r²SCAN predicts that NiClBr [R3m] (remark: doubtful: it includes the strain energy of another functional's geometry) has an E$_{f}$ of -0.92 eV per atom.

PBE0@PBE gives a nanosheet of Bi$_{3}$SbTe$_{6}$ an ionization potential (IP) of 5.74 eV.